α-cristobalite SiO2(101) with 4.9 single silanols per nm², reaction O-InMe2* + tBuOH → O-InMe(OtBu)* + CH4 (co-reactant's ligand exchange; following O-H* + InMe3 → O-InMe2* + CH4; the grafted In is bonded to one O and one OH of the surface), 1.63 nm² cell by transition-state theory on RPBE//r2SCAN+rVV10 (remark: r2SCAN+rVV10 missed its lab check on barriers) -> log10 surface reaction rate constant (s⁻¹, from the adsorbed state, 100 °C) -3.6, log10 surface reaction rate constant (s⁻¹, from the adsorbed state, 200 °C) 0.0, log10 surface reaction rate constant (s⁻¹, from the adsorbed state, 300 °C) 2.3, log10 surface reaction rate constant (s⁻¹, from the adsorbed state, 400 °C) 4.0
β-Si3N4(0001) surface with 6.0 NH2 and 6.0 NH groups per nm², etch step (*N)2TiF2 + HF(g) + H2O(g) → (*N)TiF3 + *NH + H2O(g) (HF breaking the Ti-N back bond, with H2O as the proton's relay; once the site has reacted with 1 HF; Ti in place of the reacting Si atom; the site also has a dative bond to *NH2), simulation cell with a 1.50 nm² cross-section parallel to the surface by transition-state theory on r2SCAN+rVV10 (remark: this method missed its lab check on barriers) -> log10 k_ads→TS (s⁻¹) at 25 °C, adsorbed state as reactant -0.5, log10 k_ads→TS (s⁻¹) at 250 °C, adsorbed state as reactant 4.6, log10 k_ads→TS (s⁻¹) at 600 °C, adsorbed state as reactant 7.3
H-terminated Si(100)-(2×1) with one H per dimer atom, reaction Si-H* + Ni(iPr-amd)2 → Si-Ni(iPr-amd)* + HiPr-amd (ligand exchange on a hydrogen-ended surface; iPr-amd = N,N'-diisopropylacetamidinato), cell cross-section 1.18 nm² parallel to the surface by transition-state theory on r2SCAN+rVV10 (remark: not checked against measurements; a lower path may exist; a spin crossing wasn't calculated; crowded by its periodic images) -> log10 k_ads→TS (k in s⁻¹) at 100 °C 3.6, log10 k_ads→TS (k in s⁻¹) at 200 °C 5.6, log10 k_ads→TS (k in s⁻¹) at 300 °C 6.9, log10 k_ads→TS (k in s⁻¹) at 400 °C 7.9
hydrogen-passivated (2×1) reconstruction of the germanium (001) surface, outside the reaction site, reaction SiH2CH3* + H* → SiH2* + CH4(g) (elimination from an adsorbed fragment; the group's CH3 leaves with the other site's H) at neighbouring atoms of two dimers in one row (Ge-SiH2CH3 and Ge-H), cell cross-section 2.56 nm² parallel to the surface by transition-state theory on HSE06-D3(BJ)//r2SCAN+rVV10 (remark: not checked against measurements; a lower path may exist; a spin crossing wasn't calculated; a state with two lone dangling bonds may have a lower, spin-polarized form) -> log10[k(300 °C)/s⁻¹] -8.8, log10[k(400 °C)/s⁻¹] -5.6, log10[k(500 °C)/s⁻¹] -3.3